Computed values

compound	space group	case	method	result
D019 Ti3Sn	P63/mmc	Au substituting for Sn, 1 in 6	r2SCAN+SOC	DOS within ~0.4 eV of E_F 1.089 states/eV per atom
FeNb2O6	C2/m	(001) surface, 6.0 Å film	LDA+U	VBM depth below vacuum 4.6 eV